Calculated properties

a GaSe-like InS monolayer supported on a polar α-In₂Se₃-like In₂S₃ monolayer (commensurate 1×1-on-1×1 stacking, mismatch taken up by the polar layer, P pointing into the GaSe-type InS placed on the fourfold-coordinated face) was studied in HSE06 on r²SCAN+rVV10 geometries (remark: not checked against measurements), where its conduction band edge of GaSe-type InS relative to the vacuum below the polar layer equals -6.007 eV.